Simulation summary

clean, distorted cubic TaN(100) surface, surface Ta atom (bonded to 5 N, and to F of the adsorbate; 0.6 Å below the adsorbate-free surface's top heavy atom; one of 2 alike) beside intact adsorbed BF3, adsorption density 0.65 nm⁻² by PBEsol ΔSCF on r2SCAN+rVV10 geometries (remark: its lab check passed, but had no case like this; the thin slab distorts; the surface is metastable, as it has a lower form; the slab is probably too thin, so it may be 0.4 eV off; its calibration, in a metal, may not carry over) => core-level Ta 4f7/2 binding energy (from the Fermi level, calibrated to one measured line) 23.80 eV
ZrSi2 [Cmcm], Co migration by the vacancy mechanism, on Si's site, paired with a vacancy of Si, axes c < a < b, rich limits set by the pure elements or spontaneous vacancies, ignoring other compounds by optB86b-vdW on r2SCAN geometries (remark: the same calculation in r2SCAN missed its lab check; diffusion in real samples may be far faster) => activation energy of diffusion with equilibrium vacancies (Zr-rich) 1.27 eV, activation energy of diffusion with equilibrium vacancies (Si-rich) 2.27 eV
C [Fd-3m], Au on C's site, net spin 2 μB at charge -1 and 1 μB at charge -2 by r²SCAN => mass-weighted displacement ΔQ between the charge states (-1/-2) 1.11 amu^½ Å, largest displacement of an atom between the charge states (-1/-2) 0.07 Å
c-In2O3, Al–Al complex (Al_In–Al_In), charge state +1, total spin 1/2, In sites with CN = 6 (avg. In–O 2.18 Å) and CN = 6 (avg. 2.19 Å), point group ≈ C1 by DD-PBE0 on HSE06 geometries => net spin on all the Al atoms -0.01 electrons, net spin on all the In atoms -0.01 electrons, net spin on all the O atoms 1.03 electrons